| Compound | Symmetry | System | Functional | Remark | Result |
|---|---|---|---|---|---|
| Mo | Im$\bar{3}$m, #229 | ordered S-for-Mo substitution (1 per 16 Mo sites), neutral Mo15S cell of symmetry P4mm, in tension along [100], other stresses relaxed | r²SCAN | the cell distorts with no load, and only one orientation of that was followed | strain energy (at 15% tensile strain) 209.6 meV/atom; strain energy (at 17.5% tensile strain) 257.0 meV/atom; strain energy (at 20% tensile strain) 302.9 meV/atom |
| Cu | Fm$\bar{3}$m, #225 | ordered Nb-for-Cu substitution (1 per 16 Cu sites), neutral Cu15Nb cell of symmetry Im-3m, in tension along [110], other stresses relaxed | r²SCAN | - | strain energy (at 1% tensile strain) 0.5 meV/atom; strain energy (at 2.5% tensile strain) 2.6 meV/atom; strain energy (at 5% tensile strain) 8.7 meV/atom; strain energy (at 6.2% tensile strain) 12.3 meV/atom; strain energy (at 7.5% tensile strain) 15.9 meV/atom; strain energy (at 10% tensile strain) 21.9 meV/atom |
| Si2 Ti1 | Fddd, #70 | C54 structure, axes b < a < c, in uniaxial strain normal to (010), lateral lattice held | r²SCAN | past the first instability in r2SCAN | strain energy (at 18% tensile strain) 305.3 meV/atom; strain energy (at 19.4% tensile strain) 340.9 meV/atom; strain energy (at 21% tensile strain) 382.8 meV/atom; strain energy (at 24% tensile strain) 458.8 meV/atom |
| InP | F-43m | ordered alloy with B on 1 of 8 In sites, neutral In7BP8 cell of symmetry F-43m, in shear on (111) along [11-2], other stresses relaxed | r²SCAN | - | strain energy (at 21% shear strain) 74.6 meV/atom; strain energy (at 24.5% shear strain) 96.4 meV/atom; strain energy (at 28% shear strain) 119.5 meV/atom; strain energy (at 29.8% shear strain) 131.2 meV/atom |
| Co1 Si2 | Fm$\bar{3}$m, #225 | fluorite-type structure, in shear on (110) along [001], other stresses relaxed | r²SCAN | past the first instability in r2SCAN | strain energy (at 14% shear strain) 64.1 meV/atom |
| W | Im$\bar{3}$m, #229 | ordered Os-for-W substitution (1 per 16 W sites), neutral W15Os cell of symmetry Pm-3m, in tension along [100], other stresses relaxed | r²SCAN | - | strain energy (at 15% tensile strain) 282.1 meV/atom |
| V2AlC | P63/mmc | MAX-phase structure, in tension along [10-10], other stresses relaxed | r²SCAN | - | strain energy (at 15% tensile strain) 186.0 meV/atom; strain energy (at 17.5% tensile strain) 235.6 meV/atom; strain energy (at 20% tensile strain) 286.8 meV/atom; strain energy (at 22.5% tensile strain) 339.1 meV/atom; strain energy (at 25% tensile strain) 391.8 meV/atom; strain energy (at 27.5% tensile strain) 444.5 meV/atom |
| Ba1 O3 Ti1 | P4mm, #99 | tetragonal perovskite structure, in tension along [101], other stresses relaxed | r²SCAN | in r2SCAN the structure is unstable, or nearly so, even before it's strained | strain energy (at 10% tensile strain) 37.0 meV/atom; strain energy (at 12.5% tensile strain) 54.2 meV/atom |
| Ge | Fd-3m | ordered alloy with Si on 1 of 32 Ge sites, neutral Ge31Si cell of symmetry I-43m, in tension along [111], other stresses relaxed | r²SCAN | - | strain energy (at 15% tensile strain) 184.7 meV/atom; strain energy (at 17.5% tensile strain) 235.6 meV/atom; strain energy (at 20% tensile strain) 286.5 meV/atom |
| Be1 Se1 | F$\bar{4}$3m, #216 | in tension along [100], other stresses relaxed | r²SCAN | - | strain energy (at 15% tensile strain) 128.5 meV/atom; strain energy (at 17.5% tensile strain) 173.9 meV/atom; strain energy (at 20% tensile strain) 225.6 meV/atom; strain energy (at 22.5% tensile strain) 283.1 meV/atom; strain energy (at 25% tensile strain) 346.0 meV/atom; strain energy (at 27.5% tensile strain) 414.0 meV/atom |
| Cd1 S1 | F$\bar{4}$3m, #216 | in tension along [100], other stresses relaxed | r²SCAN | past the first instability in r2SCAN | strain energy (at 40% tensile strain) 522.2 meV/atom; strain energy (at 42.5% tensile strain) 590.4 meV/atom; strain energy (at 45% tensile strain) 661.0 meV/atom; strain energy (at 47.5% tensile strain) 733.2 meV/atom; strain energy (at 50% tensile strain) 806.0 meV/atom; strain energy (at 52.5% tensile strain) 878.5 meV/atom |
| N1 V1 | Fm$\bar{3}$m, #225 | in tension along [110], other stresses relaxed | r²SCAN | in r2SCAN the structure is unstable, or nearly so, even before it's strained | strain energy (at 45% tensile strain) 860.5 meV/atom; strain energy (at 47.5% tensile strain) 925.6 meV/atom |
| Al2 Cu1 | I4/mcm, #140 | C16 structure, in tension along [001], other stresses relaxed | r²SCAN | - | strain energy (at 7.5% tensile strain) 32.0 meV/atom |
| N1 Ti1 | Fm$\bar{3}$m, #225 | ordered S-for-N substitution (1 per 8 N sites), neutral Ti8N7S cell of symmetry Fm-3m, in tension along [100], other stresses relaxed | r²SCAN | - | strain energy (at 1% tensile strain) 1.6 meV/atom; strain energy (at 2.5% tensile strain) 9.4 meV/atom; strain energy (at 5% tensile strain) 34.1 meV/atom; strain energy (at 7.5% tensile strain) 69.6 meV/atom; strain energy (at 10% tensile strain) 111.7 meV/atom; strain energy (at 12.5% tensile strain) 156.2 meV/atom |